First-principles data

r2SCAN molecular dynamics predicts that one impact of a neutral 50 eV Ar atom on (100)-oriented Si slab with a 2×1 reconstruction and every dimer atom singly terminated by F (impinging along the normal, aimed 0.1 Å from the highest Si, with the line 0.59 Å from an F atom 1.5 Å over the top and 0.10 Å from an Si atom in the top level, surface at 0 K, depths below the host's highest atom (above it negative)) (remark: one trajectory, not a mean) has a kinetic energy (KE) of the substrate atoms at a simulation time of 0.8 fs of 0.00 eV, a kinetic energy (KE) of the substrate atoms at a simulation time of 5 fs of 0.00 eV, a kinetic energy (KE) of the substrate atoms at a simulation time of 9.2 fs of 0.04 eV, a kinetic energy (KE) of the substrate atoms at a simulation time of 13.6 fs of 1.87 eV, a kinetic energy (KE) of the substrate atoms at a simulation time of 16.7 fs of 8.72 eV and a kinetic energy (KE) of the substrate atoms at a simulation time of 19.1 fs of 17.66 eV.